Computed values

r2SCAN run on calcium fluorobromide (CaBrF) (space group F-43m, #216) (remark: doubtful: the cell and its end members may not have kept one structure) finished: energy of mixing from CaF2 and CaBr2 in the Fm-3m structure = 334.6 meV/atom
HSE06 run on Ca2BrF3 (space group Pn-3m, #224) (remark: doubtful: it includes the strain energy of another functional's geometry) finished: energy of mixing from CaF2 and CaBr2 in the Fm-3m structure = 373.3 meV/atom